## an isolated pair of neutral O and Cd atoms, lowest electronic state found, the interaction energy over the bare nuclei's repulsion
scalar-relativistic r²SCAN results
remark: not checked against measurements
Coulomb screening function at an internuclear distance of 1.8 Å: -0.000301
Coulomb screening function at an internuclear distance of 2 Å: -0.000468

## tantalum–rhenium neutral-atom pair in isolation, lowest-energy state found, ratio of the interatomic potential to the unscreened nuclear repulsion
scalar-relativistic r²SCAN results
remark: not checked against measurements
Coulomb screening function at an internuclear distance of 0.45 Å: 0.0413
Coulomb screening function at an internuclear distance of 0.5 Å: 0.0323
Coulomb screening function at an internuclear distance of 0.6 Å: 0.0196
Coulomb screening function at an internuclear distance of 0.7 Å: 0.0123
Coulomb screening function at an internuclear distance of 0.8 Å: 0.00789
Coulomb screening function at an internuclear distance of 0.9 Å: 0.00511

## iron–germanium neutral-atom pair in isolation, lowest-energy state found, ratio of the interatomic potential to the unscreened nuclear repulsion
scalar-relativistic r²SCAN results
remark: not checked against measurements
Coulomb screening function at an internuclear distance of 0.25 Å: 0.182
Coulomb screening function at an internuclear distance of 0.3 Å: 0.142
Coulomb screening function at an internuclear distance of 0.35 Å: 0.114
Coulomb screening function at an internuclear distance of 0.4 Å: 0.0883
Coulomb screening function at an internuclear distance of 0.45 Å: 0.0685
Coulomb screening function at an internuclear distance of 0.5 Å: 0.0541

## magnesium–vanadium neutral-atom pair in isolation, lowest-energy state found, ratio of the interatomic potential to the unscreened nuclear repulsion
scalar-relativistic r²SCAN results
remark: not checked against measurements; r2SCAN's free V atom has a configuration that isn't the lowest in CCSD(T)
Coulomb screening function at an internuclear distance of 2.4 Å: -0.000135
Coulomb screening function at an internuclear distance of 2.6 Å: -0.000326

## an isolated pair of neutral P and Zr atoms, lowest electronic state found, the interaction energy over the bare nuclei's repulsion
scalar-relativistic r²SCAN results
remark: not checked against measurements; r2SCAN's free Zr atom has a configuration that isn't the lowest in CCSD(T)
Coulomb screening function at an internuclear distance of 1.5 Å: 0.00187
Coulomb screening function at an internuclear distance of 1.6 Å: 0.00103
Coulomb screening function at an internuclear distance of 1.8 Å: -0.000152
Coulomb screening function at an internuclear distance of 2 Å: -0.000748

## gallium–zirconium neutral-atom pair in isolation, lowest-energy state found, ratio of the interatomic potential to the unscreened nuclear repulsion
scalar-relativistic r²SCAN results
remark: not checked against measurements; r2SCAN's free Zr atom has a configuration that isn't the lowest in CCSD(T)
Coulomb screening function at an internuclear distance of 1.6 Å: 0.000972
Coulomb screening function at an internuclear distance of 1.8 Å: 0.000399
Coulomb screening function at an internuclear distance of 2 Å: 8.7e-05
Coulomb screening function at an internuclear distance of 2.2 Å: -0.000135
Coulomb screening function at an internuclear distance of 2.4 Å: -0.000250

## beryllium–oxygen neutral-atom pair in isolation, lowest-energy state found, ratio of the interatomic potential to the unscreened nuclear repulsion
scalar-relativistic r²SCAN results
remark: not checked against measurements
Coulomb screening function at an internuclear distance of 0.6 Å: 0.0810
Coulomb screening function at an internuclear distance of 0.7 Å: 0.0533
Coulomb screening function at an internuclear distance of 0.8 Å: 0.0302
Coulomb screening function at an internuclear distance of 0.9 Å: 0.0128
Coulomb screening function at an internuclear distance of 1 Å: 0.000850
Coulomb screening function at an internuclear distance of 1.1 Å: -0.00688

## helium–silicon neutral-atom pair in isolation, lowest-energy state found, ratio of the interatomic potential to the unscreened nuclear repulsion
scalar-relativistic r²SCAN results
remark: not checked against measurements
Coulomb screening function at an internuclear distance of 2 Å: 0.00120
Coulomb screening function at an internuclear distance of 2.2 Å: 0.000694
Coulomb screening function at an internuclear distance of 2.4 Å: 0.000378
Coulomb screening function at an internuclear distance of 2.6 Å: 0.000197

## chlorine–platinum neutral-atom pair in isolation, lowest-energy state found, ratio of the interatomic potential to the unscreened nuclear repulsion
scalar-relativistic r²SCAN results
remark: not checked against measurements
Coulomb screening function at an internuclear distance of 0.7 Å: 0.0221
Coulomb screening function at an internuclear distance of 0.8 Å: 0.0151
Coulomb screening function at an internuclear distance of 0.9 Å: 0.0103

## an isolated pair of neutral Al and Si atoms, lowest electronic state found, the interaction energy over the bare nuclei's repulsion
scalar-relativistic r²SCAN results
remark: not checked against measurements
Coulomb screening function at an internuclear distance of 1.5 Å: 0.00412
Coulomb screening function at an internuclear distance of 1.6 Å: 0.00249
Coulomb screening function at an internuclear distance of 1.8 Å: 0.000230
Coulomb screening function at an internuclear distance of 2 Å: -0.00124
Coulomb screening function at an internuclear distance of 2.2 Å: -0.00211

## calcium–iridium neutral-atom pair in isolation, lowest-energy state found, ratio of the interatomic potential to the unscreened nuclear repulsion
scalar-relativistic r²SCAN results
remark: not checked against measurements; lacks spin-orbit coupling, which matters here
Coulomb screening function at an internuclear distance of 1 Å: 0.00620
Coulomb screening function at an internuclear distance of 1.1 Å: 0.00417
Coulomb screening function at an internuclear distance of 1.2 Å: 0.00275
Coulomb screening function at an internuclear distance of 1.3 Å: 0.00175
Coulomb screening function at an internuclear distance of 1.4 Å: 0.00105
Coulomb screening function at an internuclear distance of 1.5 Å: 0.000567

## manganese–barium neutral-atom pair in isolation, lowest-energy state found, ratio of the interatomic potential to the unscreened nuclear repulsion
scalar-relativistic r²SCAN results
remark: not checked against measurements
Coulomb screening function at an internuclear distance of 0.7 Å: 0.0227
Coulomb screening function at an internuclear distance of 0.8 Å: 0.0160
Coulomb screening function at an internuclear distance of 0.9 Å: 0.0110
Coulomb screening function at an internuclear distance of 1 Å: 0.00749
Coulomb screening function at an internuclear distance of 1.1 Å: 0.00520
Coulomb screening function at an internuclear distance of 1.2 Å: 0.00366

## titanium–rhodium neutral-atom pair in isolation, lowest-energy state found, ratio of the interatomic potential to the unscreened nuclear repulsion
scalar-relativistic r²SCAN results
remark: not checked against measurements
Coulomb screening function at an internuclear distance of 0.6 Å: 0.0401
Coulomb screening function at an internuclear distance of 0.7 Å: 0.0261
Coulomb screening function at an internuclear distance of 0.8 Å: 0.0168

## nitrogen–tin neutral-atom pair in isolation, lowest-energy state found, ratio of the interatomic potential to the unscreened nuclear repulsion
scalar-relativistic r²SCAN results
remark: not checked against measurements
Coulomb screening function at an internuclear distance of 0.45 Å: 0.0885
Coulomb screening function at an internuclear distance of 0.5 Å: 0.0729
Coulomb screening function at an internuclear distance of 0.6 Å: 0.0489
Coulomb screening function at an internuclear distance of 0.7 Å: 0.0334
Coulomb screening function at an internuclear distance of 0.8 Å: 0.0232
Coulomb screening function at an internuclear distance of 0.9 Å: 0.0163

## an isolated pair of neutral Cl and V atoms, lowest electronic state found, the interaction energy over the bare nuclei's repulsion
scalar-relativistic r²SCAN results
remark: not checked against measurements; r2SCAN's free V atom has a configuration that isn't the lowest in CCSD(T)
Coulomb screening function at an internuclear distance of 1.4 Å: 0.00261
Coulomb screening function at an internuclear distance of 1.5 Å: 0.00140
Coulomb screening function at an internuclear distance of 1.6 Å: 0.000440
Coulomb screening function at an internuclear distance of 1.8 Å: -0.000815
Coulomb screening function at an internuclear distance of 2 Å: -0.00146

## niobium–indium neutral-atom pair in isolation, lowest-energy state found, ratio of the interatomic potential to the unscreened nuclear repulsion
scalar-relativistic r²SCAN results
remark: not checked against measurements
Coulomb screening function at an internuclear distance of 1.4 Å: 0.00220
Coulomb screening function at an internuclear distance of 1.5 Å: 0.00159
Coulomb screening function at an internuclear distance of 1.6 Å: 0.00114
Coulomb screening function at an internuclear distance of 1.8 Å: 0.000550
Coulomb screening function at an internuclear distance of 2 Å: 0.000210
Coulomb screening function at an internuclear distance of 2.2 Å: 4.83e-06

## an isolated pair of neutral Ti and Sb atoms, lowest electronic state found, the interaction energy over the bare nuclei's repulsion
scalar-relativistic r²SCAN results
remark: not checked against measurements; r2SCAN's free Ti atom has a configuration that isn't the lowest in CCSD(T)
Coulomb screening function at an internuclear distance of 1 Å: 0.0104
Coulomb screening function at an internuclear distance of 1.1 Å: 0.00767
Coulomb screening function at an internuclear distance of 1.2 Å: 0.00555
Coulomb screening function at an internuclear distance of 1.3 Å: 0.00397
Coulomb screening function at an internuclear distance of 1.4 Å: 0.00283
Coulomb screening function at an internuclear distance of 1.5 Å: 0.00201

## rhodium–cesium neutral-atom pair in isolation, lowest-energy state found, ratio of the interatomic potential to the unscreened nuclear repulsion
scalar-relativistic r²SCAN results
remark: not checked against measurements
Coulomb screening function at an internuclear distance of 0.35 Å: 0.0896
Coulomb screening function at an internuclear distance of 0.4 Å: 0.0709
Coulomb screening function at an internuclear distance of 0.45 Å: 0.0577
Coulomb screening function at an internuclear distance of 0.5 Å: 0.0476
Coulomb screening function at an internuclear distance of 0.6 Å: 0.0324
Coulomb screening function at an internuclear distance of 0.7 Å: 0.0218

## zinc–tungsten neutral-atom pair in isolation, lowest-energy state found, ratio of the interatomic potential to the unscreened nuclear repulsion
scalar-relativistic r²SCAN results
remark: not checked against measurements
Coulomb screening function at an internuclear distance of 0.35 Å: 0.0854
Coulomb screening function at an internuclear distance of 0.4 Å: 0.0658
Coulomb screening function at an internuclear distance of 0.45 Å: 0.0518
Coulomb screening function at an internuclear distance of 0.5 Å: 0.0413
Coulomb screening function at an internuclear distance of 0.6 Å: 0.0264
Coulomb screening function at an internuclear distance of 0.7 Å: 0.0167

## isolated neutral Cd–Cd atom pair, lowest-energy state found, ratio of the interatomic potential to the unscreened nuclear repulsion
scalar-relativistic r²SCAN results
remark: not checked against measurements
Coulomb screening function at an internuclear distance of 0.8 Å: 0.0155
Coulomb screening function at an internuclear distance of 0.9 Å: 0.0110
Coulomb screening function at an internuclear distance of 1 Å: 0.00795
Coulomb screening function at an internuclear distance of 1.1 Å: 0.00576
Coulomb screening function at an internuclear distance of 1.2 Å: 0.00417
Coulomb screening function at an internuclear distance of 1.3 Å: 0.00299

## isolated neutral He–He atom pair, lowest-energy state found, ratio of the interatomic potential to the unscreened nuclear repulsion
scalar-relativistic r²SCAN results
remark: this method missed its lab check on noble gases' repulsion below 80 eV
Coulomb screening function at an internuclear distance of 0.05 Å: 0.802
Coulomb screening function at an internuclear distance of 0.07 Å: 0.733
Coulomb screening function at an internuclear distance of 0.1 Å: 0.644
Coulomb screening function at an internuclear distance of 0.125 Å: 0.580
Coulomb screening function at an internuclear distance of 0.15 Å: 0.526
Coulomb screening function at an internuclear distance of 0.2 Å: 0.443

## carbon–krypton neutral-atom pair in isolation, lowest-energy state found, ratio of the interatomic potential to the unscreened nuclear repulsion
scalar-relativistic r²SCAN results
remark: not checked against measurements
Coulomb screening function at an internuclear distance of 0.4 Å: 0.117
Coulomb screening function at an internuclear distance of 0.45 Å: 0.0953
Coulomb screening function at an internuclear distance of 0.5 Å: 0.0786
Coulomb screening function at an internuclear distance of 0.6 Å: 0.0556
Coulomb screening function at an internuclear distance of 0.7 Å: 0.0406
Coulomb screening function at an internuclear distance of 0.8 Å: 0.0294

## helium–technetium neutral-atom pair in isolation, lowest-energy state found, ratio of the interatomic potential to the unscreened nuclear repulsion
scalar-relativistic r²SCAN results
remark: not checked against measurements
Coulomb screening function at an internuclear distance of 0.3 Å: 0.188
Coulomb screening function at an internuclear distance of 0.35 Å: 0.155
Coulomb screening function at an internuclear distance of 0.4 Å: 0.127
Coulomb screening function at an internuclear distance of 0.45 Å: 0.104
Coulomb screening function at an internuclear distance of 0.5 Å: 0.0847

## an isolated pair of neutral Cu and Sb atoms, lowest electronic state found, the interaction energy over the bare nuclei's repulsion
scalar-relativistic r²SCAN results
remark: not checked against measurements
Coulomb screening function at an internuclear distance of 2.2 Å: -0.000211

## vanadium–niobium neutral-atom pair in isolation, lowest-energy state found, ratio of the interatomic potential to the unscreened nuclear repulsion
scalar-relativistic r²SCAN results
remark: not checked against measurements; r2SCAN's free V atom has a configuration that isn't the lowest in CCSD(T)
Coulomb screening function at an internuclear distance of 0.9 Å: 0.0113
Coulomb screening function at an internuclear distance of 1 Å: 0.00732
Coulomb screening function at an internuclear distance of 1.1 Å: 0.00468
Coulomb screening function at an internuclear distance of 1.2 Å: 0.00289
Coulomb screening function at an internuclear distance of 1.3 Å: 0.00167
Coulomb screening function at an internuclear distance of 1.4 Å: 0.000846

## isolated neutral Hf–Hf atom pair, lowest-energy state found, ratio of the interatomic potential to the unscreened nuclear repulsion
scalar-relativistic r²SCAN results
remark: not checked against measurements; lacks spin-orbit coupling, which matters here
Coulomb screening function at an internuclear distance of 1.8 Å: 7.69e-05
Coulomb screening function at an internuclear distance of 2 Å: -1.58e-05
Coulomb screening function at an internuclear distance of 2.2 Å: -5.96e-05

## magnesium–calcium neutral-atom pair in isolation, lowest-energy state found, ratio of the interatomic potential to the unscreened nuclear repulsion
scalar-relativistic r²SCAN results
remark: not checked against measurements
Coulomb screening function at an internuclear distance of 2.6 Å: 0.000665
Coulomb screening function at an internuclear distance of 2.8 Å: 0.000458
Coulomb screening function at an internuclear distance of 3 Å: 0.000179
Coulomb screening function at an internuclear distance of 3.25 Å: -3.97e-05
Coulomb screening function at an internuclear distance of 3.5 Å: -0.000154

## germanium–tungsten neutral-atom pair in isolation, lowest-energy state found, ratio of the interatomic potential to the unscreened nuclear repulsion
scalar-relativistic r²SCAN results
remark: not checked against measurements; lacks spin-orbit coupling, which matters here
Coulomb screening function at an internuclear distance of 1.6 Å: 0.000457
Coulomb screening function at an internuclear distance of 1.8 Å: 9.77e-05
Coulomb screening function at an internuclear distance of 2 Å: -7.26e-05
Coulomb screening function at an internuclear distance of 2.2 Å: -0.000155

## argon–krypton neutral-atom pair in isolation, lowest-energy state found, ratio of the interatomic potential to the unscreened nuclear repulsion
scalar-relativistic r²SCAN results
remark: this method missed its lab check on noble gases' repulsion below 80 eV
Coulomb screening function at an internuclear distance of 3 Å: 5.9e-05
Coulomb screening function at an internuclear distance of 3.25 Å: 2.05e-05
Coulomb screening function at an internuclear distance of 3.5 Å: 4.48e-06

## scandium–gold neutral-atom pair in isolation, lowest-energy state found, ratio of the interatomic potential to the unscreened nuclear repulsion
scalar-relativistic r²SCAN results
remark: not checked against measurements
Coulomb screening function at an internuclear distance of 2.2 Å: -0.000249

## an isolated pair of neutral F and Cu atoms, lowest electronic state found, the interaction energy over the bare nuclei's repulsion
scalar-relativistic r²SCAN results
remark: not checked against measurements
Coulomb screening function at an internuclear distance of 0.15 Å: 0.355
Coulomb screening function at an internuclear distance of 0.2 Å: 0.268
Coulomb screening function at an internuclear distance of 0.25 Å: 0.210
Coulomb screening function at an internuclear distance of 0.3 Å: 0.170
Coulomb screening function at an internuclear distance of 0.35 Å: 0.135
Coulomb screening function at an internuclear distance of 0.4 Å: 0.105

## beryllium–selenium neutral-atom pair in isolation, lowest-energy state found, ratio of the interatomic potential to the unscreened nuclear repulsion
scalar-relativistic r²SCAN results
remark: not checked against measurements
Coulomb screening function at an internuclear distance of 1.4 Å: 0.00116
Coulomb screening function at an internuclear distance of 1.5 Å: -0.000524
Coulomb screening function at an internuclear distance of 1.6 Å: -0.00169